Simulation summary

[GGA-PBEsol] amorphous Ru65W35, melt-quenched (remark: a learned potential made the glass): shortest d(W–W) = 2.53 Å, shortest W–Ru distance = 2.33 Å, shortest d(Ru–Ru) = 2.38 Å